Calculated properties

r2SCAN run on Co3NiSi8 (Pm-3m) finished: net spin moment = 0.00 μ_B/atom
r2SCAN run on BCuPt2 (Cmcm) finished: net spin moment = 0.00 μ_B/atom
r2SCAN run on Co4LiO8 (F-43m) finished: net spin moment = 0.23 μ_B/atom
r²SCAN+rVV10 run on N8O3RbTi10 (R-3m) finished: net spin moment = 0.00 μ_B/atom
r²SCAN+rVV10 run on Ge20RuTe2 (P-3m1) finished: net spin moment = 0.00 μ_B/atom
r²SCAN+rVV10 run on Ag2HgSnTe4 (P3m1) finished: net spin moment = 0.00 μ_B/atom
r2SCAN run on C8SnTi7TlV2 (P3m1) finished: net spin moment = 0.00 μ_B/atom
r²SCAN+rVV10 run on F12HgLi2Sn2 (P312) finished: net spin moment = 0.00 μ_B/atom